DFT results

RbC8 (#70); revPBE+D3(BJ) (remark: doubtful); electronic density of states near the Fermi level (within about 0.4 eV): 0.184 states/eV per atom
NbSi5C3Ge3 (#156); SCAN; electronic density of states near the Fermi level (within about 0.4 eV): 0.280 states/eV per atom
FeNbS4 (#65); PBEsol; electronic density of states near the Fermi level (within about 0.4 eV): 0.696 states/eV per atom; largest atomic spin magnetic moment: 1.183 Bohr magnetons
InB2As3 (P-3m1), at 4.5 GPa; PBE+D3(BJ); electronic density of states near the Fermi level (within about 0.4 eV): 0.355 states/eV per atom
SnPtS4 (#12), at p = 3 GPa; LDA; electronic density of states near the Fermi level (within about 0.4 eV): 0.289 states/eV per atom
TaWN2 (#8), +0.8% isotropic strain within the (001) plane; PBEsol; electronic density of states near the Fermi level (within about 0.4 eV): 0.416 states/eV per atom; strain-induced change in total energy: 2.184 meV/atom; direction-averaged in-plane stress σip (positive for tension): 3.992 GPa
Zr2CN (#6); PBEsol; electronic density of states near the Fermi level (within about 0.4 eV): 0.353 states/eV per atom
WB4 (#71); r2SCAN+rVV10; electronic density of states near the Fermi level (within about 0.4 eV): 0.087 states/eV per atom
In3NAsSb (#156), -0.8% isotropic strain within the (0001) plane; r²SCAN; electronic density of states near the Fermi level (within about 0.4 eV): 0.126 states/eV per atom; strain-induced change in total energy: 1.030 meV/atom; direction-averaged in-plane stress σip (positive for tension): -0.818 GPa
WCo2Al (#225), spin polarization neglected; SCAN (remark: doubtful); electronic density of states near the Fermi level (within about 0.4 eV): 1.247 states/eV per atom
Ti5NbC3N3 (P3m1); r²SCAN; electronic density of states near the Fermi level (within about 0.4 eV): 0.322 states/eV per atom
WTi3O8 (#8), (001) in-plane biaxial strain of -2.4%, no out-of-plane cell relaxation; PBEsol+U; electronic density of states near the Fermi level (within about 0.4 eV): 0.185 states/eV per atom
AgPd6AuSn4 (#12), +2% isotropic strain within the (001) plane; PBEsol; electronic density of states near the Fermi level (within about 0.4 eV): 0.359 states/eV per atom; strain-induced change in total energy: 4.117 meV/atom; direction-averaged in-plane stress σip (positive for tension): 1.782 GPa
CrSb2 (#34), [010] axis strained uniaxially by -3.6%; PBEsol; electronic density of states near the Fermi level (within about 0.4 eV): 0.388 states/eV per atom; largest atomic spin magnetic moment: 2.412 Bohr magnetons; strain-induced change in total energy: 13.27 meV/atom; uniaxial stress σ (positive in tension): -5.350 GPa [measured: unstrained CrSb2 (marcasite/loellingite type, Pnnm): ordered moment 1.94 μB (for Cr, 4 K, neutron diffraction)]
Hf4AuAgAl6 (#12); PBEsol (remark: doubtful: the average over energy may be far from the value at the Fermi level itself, and can even change the other way); electronic density of states near the Fermi level (within about 0.4 eV): 0.654 states/eV per atom
B7N6As (#119); PBE; electronic density of states near the Fermi level (within about 0.4 eV): 0.065 states/eV per atom
Hf2Zr5N7 (#166), -2.25% isotropic strain within the (0001) plane; PBE; electronic density of states near the Fermi level (within about 0.4 eV): 0.320 states/eV per atom; strain-induced change in total energy: 17.73 meV/atom; direction-averaged in-plane stress σip (positive for tension): -10.61 GPa
Pt3Pd4NiSi8 (#6), at p = 9 GPa; PBE; electronic density of states near the Fermi level (within about 0.4 eV): 0.247 states/eV per atom
lautite (CuAsS); PBE; electronic density of states near the Fermi level (within about 0.4 eV): 0.096 states/eV per atom
Co2Ge (Pnma); vdW-DF2; electronic density of states near the Fermi level (within about 0.4 eV): 0.983 states/eV per atom; spin polarisation near the Fermi level: -23.96 %; largest atomic spin magnetic moment: 0.652 Bohr magnetons
Cs2Rb2NCl (#6); LDA (remark: doubtful); electronic density of states near the Fermi level (within about 0.4 eV): 0.219 states/eV per atom
GeBiSbTe4 (#12), +2% isotropic strain within the (001) plane; PBE (remark: doubtful: the average over energy may be far from the value at the Fermi level itself, and can even change the other way); electronic density of states near the Fermi level (within about 0.4 eV): 0.444 states/eV per atom
Ag3AsO4 (#218), lattice parameters set to Ag3PO4 values; PBEsol (remark: doubtful); electronic density of states near the Fermi level (within about 0.4 eV): 0.113 states/eV per atom
WNbGe2Si2 (Amm2); r²SCAN; electronic density of states near the Fermi level (within about 0.4 eV): 0.268 states/eV per atom
CaMn2Pb2 (#139), AFM, alternating (110) planes; r2SCAN+rVV10; electronic density of states near the Fermi level (within about 0.4 eV): 0.472 states/eV per atom; largest atomic spin magnetic moment: 4.068 Bohr magnetons
NbTe2 (#205), lattice parameters set to ReTe2 values; r²SCAN; electronic density of states near the Fermi level (within about 0.4 eV): 1.028 states/eV per atom
MnFePtPd9 (#156); PBEsol; electronic density of states near the Fermi level (within about 0.4 eV): 1.048 states/eV per atom; spin polarisation near the Fermi level: -19.82 %; largest atomic spin magnetic moment: 3.991 Bohr magnetons
Hf2ZrNbO8 (#25), [100] axis strained uniaxially by -0.75%; AM05 (remark: doubtful); electronic density of states near the Fermi level (within about 0.4 eV): 0.257 states/eV per atom
TaNb7N8 (#42); revTPSS; electronic density of states near the Fermi level (within about 0.4 eV): 0.109 states/eV per atom
Sr2TiMnO6 (#123), P4/mmm chemical order, 67% hetero-pairs; LDA (remark: doubtful); electronic density of states near the Fermi level (within about 0.4 eV): 0.100 states/eV per atom; spin polarisation near the Fermi level: 59.83 %
W3Si (#133); BLYP; electronic density of states near the Fermi level (within about 0.4 eV): 0.553 states/eV per atom
Co11Pd3 (P3m1), +2.4% biaxial strain in the (0001) plane; PBEsol; electronic density of states near the Fermi level (within about 0.4 eV): 0.959 states/eV per atom; spin polarisation near the Fermi level: -64.61 %; largest atomic spin magnetic moment: 1.885 Bohr magnetons; direction-averaged in-plane stress σip (positive for tension): 9.538 GPa